Calculated properties

r2SCAN+SOC gives a (110) slab of TaW2Mo [Fm-3m, cubic] (film 6.7 angstroms in thickness) a specific surface energy of 3.37 J m-2.